NaBeSb in P63/mmc was studied in DFT-r2SCAN, where its mean Na on-site force constant equals 23 N/m, its mean Be on-site force constant equals 106 N/m and its mean Sb on-site force constant equals 128 N/m. triclinic CuGeF6 in P-1, #2 was studied in DFT-HSE06, where its high-frequency dielectric constant ε∞ equals 2.23, its index of refraction equals 1.49, its Δn equals 0.043, its below-gap reflectance equals 0.039 and its electronic polarizability αe equals 6.48 Å³ per formula unit.